Task: estimate the r²SCAN result for the (V_Ti + Mo_Ti) complex in hexagonal close-packed titanium (lowest-energy structure on the migration pathway) (remark: a rival form or path lies close; the same calculation in PBEsol missed its lab check).
Answer: relaxation volume -9.0 Å³

Q: What does r2SCAN+rVV10 with HSE06 band edges give for the point defect Ni_Zn in zinc-blende ZnTe (remark: spin-orbit coupling matters here, and is left out; less sure for a partly filled d or f shell; a charge may not be stable; this method missed its lab check)?
A: The transition level above valence band (-1/-2) is 2.15 eV and the transition level below conduction band (-1/-2) is 0.18 eV.

Q: What does RPBE//r2SCAN+rVV10 give for the reaction Co(HCOO)* → Co(HCOO)(g) at the added Co atom (originally bonded to 3 Co) on Co(0001) with a single adatom (1.31 nm² surface cell) (remark: not checked against measurements; a state may be metastable)?
A: The desorption energy of the etch product is 3.20 eV.

Q: What does harmonic transition-state theory on r2SCAN+rVV10//rev-vdW-DF2 give for the reaction cyclo[C(CH3)(SiH2)CHCHCHCH]* → (MeCp)* + SiH2* on Sc/Si-terminated ScSi(010) (axes c < a < b) (remark: the same calculation in rev-vdW-DF2 missed its lab check on barriers; the program warned about an electronic state)?
A: The log10 of the forward rate constant in s⁻¹ (200 °C) is 8.9, the log10 of the forward rate constant in s⁻¹ (300 °C) is 9.6, the log10 of the forward rate constant in s⁻¹ (400 °C) is 10.2 and the log10 of the backward rate constant in s⁻¹ (300 °C, per site at unit coverages) is -2.3.